compound  symmetry  system  functional  remark  result
ZnNiLa  P-62m  r2SCAN-relaxed structure  r2SCAN + spin-orbit coupling + Boltzmann transport with a constant mean free path  the same calculation in r2SCAN missed its lab check  ordinary weak-field Hall coefficient at 295 K (negative if electron-like) (field along a) -1.60 ×10⁻¹⁰ m³/C; ordinary weak-field Hall coefficient at 295 K (negative if electron-like) (field along c) 2.78 ×10⁻¹⁰ m³/C; ordinary weak-field Hall coefficient at 295 K (negative if electron-like) (averaged over directions) -0.144 ×10⁻¹⁰ m³/C
Sn3Ti2  Cmce  structure optimized with r2SCAN, axes chosen so that b > c > a  LAK + Boltzmann transport with a constant mean free path  the same calculation in r2SCAN missed its lab check; the mean Hall coefficient's sign depends on the scattering that is assumed; so anisotropic that a polycrystal's value can lie far from the mean  ordinary weak-field Hall coefficient at 295 K (negative if electron-like) (field along a) 10.5 ×10⁻¹⁰ m³/C; ordinary weak-field Hall coefficient at 295 K (negative if electron-like) (field along b) 6.47 ×10⁻¹⁰ m³/C; ordinary weak-field Hall coefficient at 295 K (negative if electron-like) (field along c) -4.75 ×10⁻¹⁰ m³/C; ordinary weak-field Hall coefficient at 295 K (negative if electron-like) (averaged over directions) 4.08 ×10⁻¹⁰ m³/C
Co2YB2  I4/mmm  r2SCAN-relaxed structure  HSE06 + Boltzmann transport with a constant mean free path  the same calculation in r2SCAN missed its lab check  ordinary weak-field Hall coefficient at 295 K (negative if electron-like) (field along a) 1.76 ×10⁻¹⁰ m³/C; ordinary weak-field Hall coefficient at 295 K (negative if electron-like) (field along c) 2.11 ×10⁻¹⁰ m³/C; ordinary weak-field Hall coefficient at 295 K (negative if electron-like) (averaged over directions) 1.88 ×10⁻¹⁰ m³/C
Al2CaSi2  P-3m1  r2SCAN-relaxed structure  PBEsol + Boltzmann transport with a constant relaxation time  the same calculation in r2SCAN missed its lab check on Hall coefficients for a constant mean free path; a component's sign depends on the scattering that is assumed; may not be converged; so anisotropic that a polycrystal's value can lie far from the mean  ordinary weak-field Hall coefficient at 295 K (negative if electron-like) (field along a) 2.37 ×10⁻¹⁰ m³/C; ordinary weak-field Hall coefficient at 295 K (negative if electron-like) (field along c) -7.44 ×10⁻¹⁰ m³/C; ordinary weak-field Hall coefficient at 295 K (negative if electron-like) (averaged over directions) -0.903 ×10⁻¹⁰ m³/C
YNiGa  Pnma  r2SCAN structure, axes b < a < c  r2SCAN + Boltzmann transport with a constant relaxation time  this method missed its lab check on Hall coefficients for a constant mean free path; a component's sign depends on the scattering that is assumed  ordinary weak-field Hall coefficient at 295 K (negative if electron-like) (field along a) -0.971 ×10⁻¹⁰ m³/C; ordinary weak-field Hall coefficient at 295 K (negative if electron-like) (field along b) -5.78 ×10⁻¹⁰ m³/C; ordinary weak-field Hall coefficient at 295 K (negative if electron-like) (field along c) 0.521 ×10⁻¹⁰ m³/C; ordinary weak-field Hall coefficient at 295 K (negative if electron-like) (averaged over directions) -2.08 ×10⁻¹⁰ m³/C
RuZrSi  P-62m  r2SCAN-relaxed structure  HSE06 + Boltzmann transport with a constant mean free path  the same calculation in r2SCAN missed its lab check; so anisotropic that a polycrystal's value can lie far from the mean  ordinary weak-field Hall coefficient at 295 K (negative if electron-like) (field along a) -4.16 ×10⁻¹⁰ m³/C; ordinary weak-field Hall coefficient at 295 K (negative if electron-like) (field along c) -3.63 ×10⁻¹⁰ m³/C; ordinary weak-field Hall coefficient at 295 K (negative if electron-like) (averaged over directions) -3.98 ×10⁻¹⁰ m³/C
Ir2CaB2  Fddd  r²SCAN geometry, a < b < c setting  LAK + Boltzmann transport with a constant relaxation time  the same calculation in r2SCAN missed its lab check on Hall coefficients for a constant mean free path; the mean Hall coefficient's sign depends on the scattering that is assumed; so anisotropic that a polycrystal's value can lie far from the mean  ordinary weak-field Hall coefficient at 295 K (negative if electron-like) (field along a) 8.84 ×10⁻¹⁰ m³/C; ordinary weak-field Hall coefficient at 295 K (negative if electron-like) (field along b) -0.351 ×10⁻¹⁰ m³/C; ordinary weak-field Hall coefficient at 295 K (negative if electron-like) (field along c) -12.8 ×10⁻¹⁰ m³/C; ordinary weak-field Hall coefficient at 295 K (negative if electron-like) (averaged over directions) -1.44 ×10⁻¹⁰ m³/C
LaNi2AsN  Cmcm  r2SCAN structure, axes a < c < b  HSE06 + Boltzmann transport with a constant mean free path  the same calculation in r2SCAN missed its lab check; a component's sign depends on the scattering that is assumed  ordinary weak-field Hall coefficient at 295 K (negative if electron-like) (field along a) 4.08 ×10⁻¹⁰ m³/C; ordinary weak-field Hall coefficient at 295 K (negative if electron-like) (field along b) 2.75 ×10⁻¹⁰ m³/C; ordinary weak-field Hall coefficient at 295 K (negative if electron-like) (field along c) 2.42 ×10⁻¹⁰ m³/C; ordinary weak-field Hall coefficient at 295 K (negative if electron-like) (averaged over directions) 3.08 ×10⁻¹⁰ m³/C